Simulation summary

According to rev-vdW-DF2, the splitting of surface-bound O<sub>3</sub> into surface-bound O<sub>2</sub> and O on the rhodium (211) surface already carrying 1.7 cyclopentadienyl ligands per square nanometer (1.78 nm² cell) (remark: this method missed its lab check on clean surfaces' barriers; the search may have missed a lower arrangement of the layer; no saddle was found on the path) has an energy of the proposed path's top relative to the gas-phase reactant of -3.25 eV.
At the rev-vdW-DF2 level, the band of the symmetric Ir-O stretch of OH bonded to two Ir (one mode per cell) at the reacting site after the step RuCp2 → C10H9Ru* + H* (RuCp2 dissociates at a C-H bond of a ring) on Ir(111), with a quarter layer of O in fcc hollows (2×2) (1.0 nm² cell) (remark: such values missed their lab check in r2SCAN+rVV10; the product may have lower forms) shows a harmonic wavenumber of 430 cm-1.